Calculated properties

DFT (PBEsol) run on AuCa [Cmcm, #63] finished: frequency of the lowest Γ-point optical mode (negative values denote imaginary frequencies) = 40.14 1/cm
DFT (PBEsol) run on Ca2CuSnN [P4/mmm, #123] finished: frequency of the lowest Γ-point optical mode (negative values denote imaginary frequencies) = 30.62 1/cm
r2SCAN meta-GGA run on MgCd7SSe7 [P3m1, #156], -1.5% equibiaxial strain in (0001) finished: frequency of the lowest Γ-point optical mode (negative values denote imaginary frequencies) = 17.04 1/cm
DFT-LDA run on 1T-PtS2, (10-10) in-plane biaxial strain of +3%, no out-of-plane cell relaxation finished: frequency of the lowest Γ-point optical mode (negative values denote imaginary frequencies) = 285.5 1/cm
HSE06+D3(BJ) run on Y4Se3SCl4 [Fmm2, #42], sheared by +0.75% between the [100] and [001] axes finished: frequency of the lowest Γ-point optical mode (negative values denote imaginary frequencies) = 59.82 1/cm
r2SCAN meta-GGA run on BaPbNb2O6 [Fm-3m, #225], at 7.5 GPa finished: frequency of the lowest Γ-point optical mode (negative values denote imaginary frequencies) = 37.79 1/cm
SevenNet-0 (machine-learned potential) run on LaCr2Si2C [P4/mmm, #123], uniaxial strain ε = +1% along [001] finished: frequency of the lowest Γ-point optical mode (negative values denote imaginary frequencies) = 104.1 1/cm
rVV10 run on CuZnBi [Cmcm, #63] finished: frequency of the lowest Γ-point optical mode (negative values denote imaginary frequencies) = 35.62 1/cm
HISS run on C11b Cr2Al [I4/mmm, #139], (110) in-plane biaxial strain of +1.6%, no out-of-plane cell relaxation finished: frequency of the lowest Γ-point optical mode (negative values denote imaginary frequencies) = 254.5 1/cm
r2SCAN meta-GGA run on Ga3B2As5 [Imm2, #44] finished: frequency of the lowest Γ-point optical mode (negative values denote imaginary frequencies) = 74.16 1/cm
HISS run on CdLaYAl [F-43m, #216] finished: frequency of the lowest Γ-point optical mode (negative values denote imaginary frequencies) = 106.9 1/cm
DFT (PBEsol) run on Al4NAs2P [P3m1] finished: frequency of the lowest Γ-point optical mode (negative values denote imaginary frequencies) = 50.91 1/cm
r2SCAN meta-GGA run on CdTiTeO6 [P312, #149], at the lattice parameters of MgTiTeO6 finished: frequency of the lowest Γ-point optical mode (negative values denote imaginary frequencies) = 75.91 1/cm, mean electronic dielectric constant ε_∞ = 4.517, n_∞ (orientational average) = 2.125, signed birefringence (n_ε − n_ω) = -0.277
DFT (PBEsol) run on Hf2In2N [R-3m, #166] finished: frequency of the lowest Γ-point optical mode (negative values denote imaginary frequencies) = 54.84 1/cm, 300 K lattice-scattering resistivity in the basal plane = 17.39 μΩ cm, c-axis resistivity due to electron-phonon scattering at 300 K = 33.22 μΩ cm, λ = 0.345, electron mean free path λ (300 K) = 8.595 nm
DFT (PBEsol) run on LaHg3Al [I4mm, #107], at the lattice parameters of LaZn3Al finished: frequency of the lowest Γ-point optical mode (negative values denote imaginary frequencies) = 37.57 1/cm
DFT (PBEsol) run on In6AsSb5 [Pmm2, #25] finished: frequency of the lowest Γ-point optical mode (negative values denote imaginary frequencies) = 31.49 1/cm, lattice thermal conductivity at 300 K, averaged over x, y and z = 8.973 W m⁻¹ K⁻¹, Tr(κ_L)/3 at 300 K with zero isotopic mass variance = 9.004 W m⁻¹ K⁻¹
DFT (PBEsol) run on CaZn4Se4Te [Imm2] finished: frequency of the lowest Γ-point optical mode (negative values denote imaginary frequencies) = 23.29 1/cm
SevenNet-0 (machine-learned potential) run on VPd2Au [P4/mmm, #123], uniaxial strain ε = +0.75% along [100] finished: frequency of the lowest Γ-point optical mode (negative values denote imaginary frequencies) = 74.39 1/cm
DFT (PBEsol) run on Pd4Sn [Cmmm, #65] finished: frequency of the lowest Γ-point optical mode (negative values denote imaginary frequencies) = 113.4 1/cm
DFT-LDA run on YNiBi [P6_3/mmc, #194] finished: frequency of the lowest Γ-point optical mode (negative values denote imaginary frequencies) = -114.7 1/cm
DFT (PBEsol) run on In2Ga2PAs3 [P3m1, #156], uniaxial strain ε = +3.6% along [0001] finished: frequency of the lowest Γ-point optical mode (negative values denote imaginary frequencies) = 38.87 1/cm
r2SCAN meta-GGA run on Ni2CuAl [I4/mmm, #139], -0.5% equibiaxial strain in (001) finished: frequency of the lowest Γ-point optical mode (negative values denote imaginary frequencies) = 200.3 1/cm
DFT (PBEsol) run on LaSc3S4 [Pm-3m, #221], (001) in-plane biaxial strain of +1.5%, no out-of-plane cell relaxation finished: frequency of the lowest Γ-point optical mode (negative values denote imaginary frequencies) = 88.49 1/cm
r2SCAN meta-GGA run on KIrS2 [P-3m1], on the lattice of KIrSe2 finished: frequency of the lowest Γ-point optical mode (negative values denote imaginary frequencies) = 72.93 1/cm, mean electronic dielectric constant ε_∞ = 7.776, n_∞ (orientational average) = 2.788
r2SCAN meta-GGA run on ScAgZnAl [F-43m, #216] finished: frequency of the lowest Γ-point optical mode (negative values denote imaginary frequencies) = 120.7 1/cm, λ = 0.306, electron mean free path λ (300 K) = 10.79 nm
r2SCAN meta-GGA run on YScCu2Ga2 [P-3m1, #164], at 3 GPa finished: frequency of the lowest Γ-point optical mode (negative values denote imaginary frequencies) = 90.10 1/cm
r2SCAN meta-GGA run on HfNb5 [C2/m], on the lattice of TiNb5 finished: frequency of the lowest Γ-point optical mode (negative values denote imaginary frequencies) = 95.67 1/cm
r2SCAN meta-GGA run on ScSi2 [Cmcm, #63], at the lattice parameters of ScGe2 finished: frequency of the lowest Γ-point optical mode (negative values denote imaginary frequencies) = 86.00 1/cm
PET-OMAD-S (machine-learned potential) run on Sr2Ir2GaGe [P4mm, #99] finished: frequency of the lowest Γ-point optical mode (negative values denote imaginary frequencies) = 96.00 1/cm
DFT (PBEsol) run on MgCd2PClI2 [Pm, #6], at the lattice parameters of MgCd2AsClI2 finished: frequency of the lowest Γ-point optical mode (negative values denote imaginary frequencies) = 27.50 1/cm, mean electronic dielectric constant ε_∞ = 4.914, n_∞ (orientational average) = 2.217
HSE03 run on AgInTe2 [R3m, #160] finished: frequency of the lowest Γ-point optical mode (negative values denote imaginary frequencies) = 27.72 1/cm
PET-OMAD-S (machine-learned potential) run on CaCuAgIn [F-43m, #216] finished: frequency of the lowest Γ-point optical mode (negative values denote imaginary frequencies) = 73.06 1/cm